DFT results

According to DFT (PBEsol), Ag$_2$CuSn (Pmn2$_1$) has a density of states within about 0.2 eV of the Fermi energy of 0.270 states/eV per atom.
According to DFT (PBE), ScSr$_2$VO$_6$ (P4/mmm) has a density of states within about 0.2 eV of the Fermi energy of 0.120 states/eV per atom.
At the r2SCAN+rVV10 level, Mg$_4$VN$_4$ (P-43m) (+2.4% (001) biaxial strain, out-of-plane dimension fixed) shows a density of states within about 0.2 eV of the Fermi energy of 0.314 states/eV per atom, a spin polarisation near the Fermi level of 100 % and a largest local magnetic moment (spin contribution) of 1.156 μ_B.
According to DFT (PBEsol), La$_2$MnTiO$_6$ (P4/mmm) has a density of states within about 0.2 eV of the Fermi energy of 0.311 states/eV per atom and a spin polarisation near the Fermi level of -41.34 %.
According to DFT (PBEsol), MnNiAgGe (F-43m) has a density of states within about 0.2 eV of the Fermi energy of 0.465 states/eV per atom, an average Fermi velocity of 4.700 10⁵ m/s, a spin polarisation near the Fermi level of 1.11 % and a largest local magnetic moment (spin contribution) of 3.607 μ_B.
According to DFT (PBE), Fe$_3$CoNi$_2$ (P4/mmm) ((001) in-plane biaxial strain of +2%) has a density of states within about 0.2 eV of the Fermi energy of 0.910 states/eV per atom, a spin polarisation near the Fermi level of -64.41 %, a largest local magnetic moment (spin contribution) of 2.713 μ_B, an E(ε) − E(0) of 4.737 meV atom⁻¹ and an average in-plane stress (tensile positive) of 2.686 GPa.
At the optB88-vdW level, Ti4NbN5 (C2/m) (+2.25% biaxial strain in the (100) plane) shows a density of states within about 0.2 eV of the Fermi energy of 0.461 states/eV per atom.
At the DFT (PBE) level, MgAg$_5$Cd$_4$ (P4/mmm) ((110) in-plane biaxial strain of -1%) shows a density of states within about 0.2 eV of the Fermi energy of 0.248 states/eV per atom.
According to revTPSS, TaWSe$_2$Te$_2$ (P-6m2) has a density of states within about 0.2 eV of the Fermi energy of 0.560 states/eV per atom.
At the DFT (PBE) level, CaGe$_2$ (P6/mmm) shows a density of states within about 0.2 eV of the Fermi energy of 0.382 states/eV per atom and an average Fermi velocity of 7.884 10⁵ m/s.
At the DFT (PBE) level, In$_2$SbBi (P2$_1$/m) shows a density of states within about 0.2 eV of the Fermi energy of 0.297 states/eV per atom.
At the LAK level, TcN (Pm-3m) (at 3 GPa) shows a density of states within about 0.2 eV of the Fermi energy of 0.644 states/eV per atom.
At the DFT (PBEsol) level, Sc$_2$Hf$_5$ZrN$_2$ (Amm2) (-2.25% (100) biaxial strain, out-of-plane dimension fixed) shows a density of states within about 0.2 eV of the Fermi energy of 0.627 states/eV per atom, an E(ε) − E(0) of 19.63 meV atom⁻¹ and an average in-plane stress (tensile positive) of -8.038 GPa.
According to r2SCAN meta-GGA, Nb$_3$Mo$_3$AgAl (Pmm2) has a density of states within about 0.2 eV of the Fermi energy of 1.017 states/eV per atom.
According to WC, Ag$_3$Sn (Fm-3m) has a density of states within about 0.2 eV of the Fermi energy of 0.217 states/eV per atom and an average Fermi velocity of 11.77 10⁵ m/s.
According to r2SCAN meta-GGA, ZrVTi2Si4 (Pmm2) has a density of states within about 0.2 eV of the Fermi energy of 0.496 states/eV per atom.